DFT results

monoclinic PbPS<sub>3</sub> (P2<sub>1</sub>/c), lattice parameters set to PbPSe<sub>3</sub> values
functional: PBEsol
reciprocal of the direction-averaged inverse hole effective mass: 1.928 mₑ

orthorhombic TaMoCo<sub>2</sub>Al<sub>4</sub> (Pmm2)
functional: PBE
remark: not the ground state
net magnetization: 0.20 μB per atom

tetragonal InAlSb<sub>2</sub> (P-4m2)
functional: PBE
calculated bandgap: 0.25 eV

tetragonal In<sub>2</sub>NP (P-4m2), lattice parameters set to In<sub>2</sub>NAs values
functional: HSE06
calculated bandgap: 0.00 eV